DFT results

1. Bi3 La1 O8 Te1 (space group Cm, no. 8): r²SCAN magnetic moment per atom 0.00 μB/atom
2. Os3 Pd1 Pt1 Ru5 (space group R-3m, no. 166), (0001) slab: r²SCAN r2SCAN molecular adsorption energy of H2 -0.26 eV